{"formula": "rhombohedral Ru4GeSi3", "sg": "R3", "xc": "r²SCAN", "lowest q = 0 optical phonon frequency ν_opt (minus sign if imaginary) [cm-1]": 153.2, "average lattice thermal conductivity at 300 K [W/(m·K)]": 12.33, "lattice thermal conductivity perpendicular to the c axis at 300 K [W/(m·K)]": 12.04, "lattice thermal conductivity κ_L along c at 300 K [W/(m·K)]": 12.92, "mean phonon thermal conductivity κ_ph at 300 K, excluding phonon-isotope scattering [W/(m·K)]": 12.75}
{"formula": "HfZr2Co3Zn3In3", "sg": "Imm2", "case": "+0.5% biaxial strain in the (001) plane", "xc": "r²SCAN", "lowest q = 0 optical phonon frequency ν_opt (minus sign if imaginary) [cm-1]": 46.50}
{"formula": "tetragonal ZrSnO4", "sg": "I-4m2", "xc": "rSCAN", "computed electronic band gap [eV]": 3.90}
{"formula": "trigonal MgCu2ZnGa2", "sg": "P-3m1", "case": "on the lattice of MgIr2ZnGa2", "xc": "r²SCAN", "avg. NN distance r_NN [angstrom]": 2.559, "⟨d⟩ from the Cu site to its 14 NNs [angstrom]": 2.894}